First-principles data

- TiSi [Pnma], suspended (100)-oriented film, 0.65 nm in thickness,, 8-atomic-layer slab, Ti-terminated on both sides, unrelaxed spacing of 0.86 Å to the subsurface Si layer: r2SCAN meta-GGA (remark: not checked against measurements) energy ΔE above the bulk crystalline phase (T = 0 K) 0.686 eV per atom, excess energy normalized by the nominal surface area at 0 K 2.42 J/m²
- Nb [Im-3m], suspended (100)-oriented film, 1.16 nm in thickness,, 7-layer slab: RPBE on rescaled r2SCAN geometries (remark: not checked against measurements) energy ΔE above the bulk crystalline phase (T = 0 K) 0.431 eV per atom, excess energy normalized by the nominal surface area at 0 K 2.17 J/m²
- PtAl [P213], freestanding [100]-oriented nanowire, 0.48 nm in diameter,, modeled as a periodic Al3Pt3 cell of 6 atoms: PBEsol on rescaled r2SCAN geometries (remark: not checked against measurements; partly reconstructed from the ideal cut) energy ΔE above the bulk crystalline phase (T = 0 K) 1.489 eV per atom, excess energy normalized by the nominal surface area at 0 K 1.97 J/m²
- NiAl [Pm-3m], freestanding [111]-oriented nanowire, 1.07 nm in diameter,, modeled as a periodic Al19Ni19 cell of 38 atoms: PBEsol on rescaled r2SCAN geometries (remark: not checked against measurements) energy ΔE above the bulk crystalline phase (T = 0 K) 0.568 eV per atom, excess energy normalized by the nominal surface area at 0 K 2.08 J/m²
- Os [P63/mmc], suspended (0001)-oriented film, 1.73 nm in thickness,, 8-layer slab: RPBE on rescaled r2SCAN geometries (remark: not checked against measurements) energy ΔE above the bulk crystalline phase (T = 0 K) 0.287 eV per atom, excess energy normalized by the nominal surface area at 0 K 2.78 J/m²
- RuAl [Pm-3m], suspended (110)-oriented film, 0.42 nm in thickness,, 2-layer slab: PBEsol on rescaled r2SCAN geometries (remark: not checked against measurements) energy ΔE above the bulk crystalline phase (T = 0 K) 1.007 eV per atom, excess energy normalized by the nominal surface area at 0 K 2.58 J/m²
- Au [Fm-3m], freestanding [100]-oriented nanowire, 1.32 nm in diameter,, 32-atom repeat unit: RPBE on rescaled r2SCAN geometries (remark: not checked against measurements) energy ΔE above the bulk crystalline phase (T = 0 K) 0.246 eV per atom, excess energy normalized by the nominal surface area at 0 K 0.71 J/m²
- CoSi2 [Fm-3m], suspended (111)-oriented film, 1.53 nm in thickness,, 15-atomic-layer slab, Si-terminated on both sides, unrelaxed spacing of 0.77 Å to the subsurface Co layer: RPBE on rescaled r2SCAN geometries (remark: not checked against measurements) energy ΔE above the bulk crystalline phase (T = 0 K) 0.137 eV per atom, excess energy normalized by the nominal surface area at 0 K 1.32 J/m²
- NiSi2 [Fm-3m], free-standing 0.72 nm thick (100) film, 5 atomic layers, both faces Si-terminated: RPBE on rescaled r2SCAN geometries (remark: not checked against measurements) energy per atom relative to the bulk crystal at 0 K (excess atoms referenced to diamond-structure Si) 0.320 eV per atom, surface energy per nominal area at 0 K (excess atoms referenced to diamond-cubic Si) 1.37 J/m²
- RhSi [P213], freestanding [110]-oriented nanowire, 1.16 nm in diameter,, modeled as a periodic Rh27Si27 cell of 54 atoms: PBEsol on rescaled r2SCAN geometries (remark: not checked against measurements) energy ΔE above the bulk crystalline phase (T = 0 K) 0.613 eV per atom, excess energy normalized by the nominal surface area at 0 K 2.22 J/m²
- Pd2Si [P-62m], freestanding [0001]-oriented nanowire, 0.45 nm in diameter,, modeled as a periodic Pd2Si2 cell of 4 atoms: r2SCAN meta-GGA (remark: not checked against measurements; partly reconstructed from the ideal cut) energy per atom relative to the bulk crystal at 0 K (excess atoms referenced to diamond-structure Si) 1.403 eV per atom, surface energy per nominal area at 0 K (excess atoms referenced to diamond-cubic Si) 1.80 J/m²
- WC [P-6m2], freestanding [2-1-10]-oriented nanowire, 1.21 nm in diameter,, modeled as a periodic W16C16 cell of 32 atoms: r2SCAN meta-GGA (remark: not checked against measurements; magnetic here, unlike the bulk, perhaps spuriously) energy ΔE above the bulk crystalline phase (T = 0 K) 0.919 eV per atom, excess energy normalized by the nominal surface area at 0 K 4.25 J/m²